Simulation summary

DFT-r2SCAN gives K2CuVS4 [Fddd] a volume of 24.9 Å³ per atom.

As measured, Cu2ZnGeSe4 (tetragonal) has a band gap of 1.63 eV. DFT-HSE06 predicts that stannite-type Cu₂ZnGeSe₄ has a calculated band gap of 0.88 eV.

DFT-HSE06 gives monoclinic CsIn(TeO₃)BrCl [P2₁/c] a calculated band gap of 4.77 eV.

DFT-HSE06 gives tetragonal Bi₂OSe₂ [P4/nmm] a calculated least direct gap of 1.11 eV.

DFT-r2SCAN gives orthorhombic BeSiSb₂ [Pna2₁] a net magnetic moment of 0.00 μB per atom.

DFT-PBEsol gives tetragonal Pd₄Ag₃Cd [I4/mmm] a net magnetic moment of 0.00 μB per atom.

DFT-r2SCAN gives hexagonal La₂MgPd₃Be₁₂ [P6/mmm] a calculated band gap of 0.00 eV.

AMSET (on r²SCAN's bands) predicts that rhombohedral Ca₂AsI [R3̄m] has a mobility of electrons in the photodiode of 31.2 cm²/(V s) and a mobility of holes in the photodiode of 8.8 cm²/(V s).

Experiment gives NaI (Fm-3m) a density of 3.67 g/cm³ (undoped) and a cohesive energy of 2.6 eV per atom (from formation heats). DFT-r2SCAN gives hexagonal NaI [P6₃/mmc] a density of 3.03 g/cm³, an energy above competing phases of 52 meV/atom and a cohesive energy of 2.60 eV/atom.

r²SCAN+rVV10 gives the (101̄1) hexagonal TlBa₆Ag₃Te₁₄ surface [P6₃/mcm] (remark: perhaps lowered by a distortion) a surface energy of 0.54 J/m².

r²SCAN+rVV10 predicts that the (100) surface of BiCoSe [P213] (no spin) has a surface energy of 1.00 J/m².

r²SCAN+U gives Ba2UO5 [Pnma] a formation energy of -3.32 eV per atom.